DFT results

Calculations on a Ga atom (bonded to 4 O; 3.04 Å from the defect) at interstitial H (charge -1; as H on metal; nearest metals Ga at 1.6 Å, Zn at 1.9 Å, Ga at 3.0 Å, Ga at 3.3 Å and Ga at 3.6 Å) in amorphous Ga-Zn mixed oxide with a molar Ga-to-Zn ratio of 2:1 with r2SCAN (remark: such values missed their lab check; a learned potential made the glass; usually not the lowest form at this charge; includes a lasting rearrangement of the glass) yield a nuclear quadrupole coupling constant C_Q of ⁷¹Ga of -12.6 MHz and a quadrupole asymmetry parameter η of 0.36.